Simulation summary

1. InGaZnO₄ in the amorphous state, O atom (bonded to 2 In and 1 Ga at 1.84 to 2.11 Å), defect-free, melt-quenched sample 4: LAK on r2SCAN geometries (remark: such values missed their lab check; a learned potential made the glass) nuclear quadrupole coupling constant C_Q of ¹⁷O 5.03 MHz
2. amorphous phase of In-Ga-Zn-O with 2:2:1 cation stoichiometry, O atom (bonded to 1 In, 1 Ga and 1 Zn at 1.82 to 2.20 Å), defect-free, melt-quenched sample 1: LAK on r2SCAN geometries (remark: such values missed their lab check; a learned potential made the glass) nuclear quadrupole coupling constant C_Q of ¹⁷O -3.36 MHz
3. amorphous phase of In-Ga-Zn-O with 4:2:3 cation stoichiometry, O atom (bonded to 1 In and 2 Ga; 3.83 Å from the defect) at an O vacancy holding two H (charge +2; as one H on metal and a hydroxyl; the missing O was bonded to 3 In and 1 Zn; nearest metals In at 2.0 Å, Zn at 2.1 Å, In at 2.3 Å, In at 2.7 Å and Ga at 3.1 Å): LAK on r2SCAN geometries (remark: such values missed their lab check; a learned potential made the glass; the sign means little, as η is near 1) nuclear quadrupole coupling constant C_Q of ¹⁷O -4.21 MHz
4. amorphous phase of In-Ga-Zn-O with 1:1:2 cation stoichiometry, O atom (bonded to 2 Ga and 1 Zn; 3.11 Å from the defect) at an O vacancy (charge 0; the missing O was bonded to 2 Ga and 1 Zn; nearest metals Ga at 1.5 Å, Ga at 1.8 Å, Ga at 3.2 Å, Zn at 3.3 Å and Zn at 3.4 Å): HSE06 on r2SCAN geometries (remark: such values missed their lab check; a learned potential made the glass; includes a lasting rearrangement of the glass) nuclear quadrupole coupling constant C_Q of ¹⁷O 4.70 MHz
5. amorphous oxide of In and Ga in the atomic ratio 1:2, O atom (bonded to 2 In and 2 Ga; 3.23 Å from the defect) at interstitial H (charge -1; as H on metal; nearest metals In at 1.8 Å, In at 2.0 Å, Ga at 2.8 Å, In at 3.0 Å and In at 3.6 Å): LAK on r2SCAN geometries (remark: such values missed their lab check; a learned potential made the glass; usually not the lowest form at this charge; includes a lasting rearrangement of the glass) nuclear quadrupole coupling constant C_Q of ¹⁷O 2.72 MHz
6. amorphous phase of In-Ga-Zn-O with 4:1:1 cation stoichiometry, O atom (bonded to 4 In at 2.15 to 2.22 Å), defect-free, melt-quenched sample 1: r2SCAN (remark: such values missed their lab check; a learned potential made the glass) nuclear quadrupole coupling constant C_Q of ¹⁷O -1.87 MHz, electric field gradient asymmetry parameter 0.52